Simulation summary

Within PET-OMat-S (machine-learned potential), TiTaZr2Si4 (space group Pm) (+3% uniaxial strain along [100], other dimensions held) is found to have an energy relative to the unstrained cell of 13.05 meV/atom and a uniaxial stress, positive in tension of 8.095 GPa.
Within PBEsol, ScGaAl2N4 (space group P-42m) (+2.25% shear strain between [001] and [100]) is found to have an energy relative to the unstrained cell of 2.010 meV/atom and a shear stress of 2.467 GPa.
Al5Ru3Mo3 (space group Cm) (+2.4% biaxial strain in the (001) plane) was studied in PET-OMat-S (machine-learned potential), where its energy relative to the unstrained cell equals 9.499 meV/atom and its mean in-plane stress, positive in tension equals 3.682 GPa.
Within LDA, ordered Ge0.75Si0.25 (space group P3m1) (+1.5% biaxial strain in the (0001) plane, other dimensions held) is found to have an energy relative to the unstrained cell of 6.002 meV/atom and a mean in-plane stress, positive in tension of 2.915 GPa.
Within PBE+D3(BJ), BiSb3Se2Te4 (space group R3m) (+2% biaxial strain in the (0001) plane) is found to have an energy relative to the unstrained cell of 5.353 meV/atom and a mean in-plane stress, positive in tension of 1.397 GPa.
strontium dialuminate (space group C2/c) (-3.6% uniaxial strain along [100], other dimensions held) was studied in CHGNet 0.3.0 (machine-learned potential), where its energy relative to the unstrained cell equals 7.567 meV/atom and its uniaxial stress, positive in tension equals -5.259 GPa.
Within MACE-MPA-0 (machine-learned potential), MoZrN2 (space group P-6m2) (+1% biaxial strain in the (0001) plane) is found to have an energy relative to the unstrained cell of 3.475 meV/atom and a mean in-plane stress, positive in tension of 4.855 GPa.
WMoCo6 (space group P-6m2) (-2% uniaxial strain along [0001]) was studied in EAM (force field), where its energy relative to the unstrained cell equals 4.320 meV/atom and its uniaxial stress, positive in tension equals -5.726 GPa.